Crystal & System & Theory & Remark & COM–sheet midplane separation [Å] & Radial distance of the mass center from the surface normal through the defect center [Å] & Angle between the line from the molecule's O to its C and the normal that points away from the sheet [degrees] & Bader charge of the molecule [e] & Minimum distance between any C atom of the molecule and any C atom of the sheet [Å] & Closest O(molecule)···C(sheet) contact [Å] \\
\hline
isolated CO molecule on unsupported graphene perforated by a one-ring, six-atom pore & in its physisorption well & r²SCAN+rVV10 & the molecule can also react with the sheet & 2.30 & 0.23 & 87 & -0.02 & 3.20 & 3.48 \\